Simulation summary

Formula & System & Functional & Remark & Log10 of the equilibrium fractional coverage by the intact molecule, ignoring reactions (400 °C) \\
\hline
amorphous SiO2 film surface with an areal OH density of 4.1/nm² & MoCl5 adsorbed on a full inhibitor layer of benzotriazole (bound by benzotriazole + OH* → C6H4N3* + H2O; 2.1 per nm²), less one molecule per cell,, supercell area 1.45 nm², p_gas = 10 Pa & transition-state theory on HSE06-D3(BJ)//r2SCAN+rVV10 & not checked against measurements; one patch of a glass that a learned potential made; the reference layer relaxed to a lower form; the slab has a lower form; with estimated vibrations & -6.3 \\